First-principles data

Calculations on Ni3TeO6-type Mn₂FeWO₆ with DFT (r2SCAN) yield a volume per atom of 11.0 A^3/atom.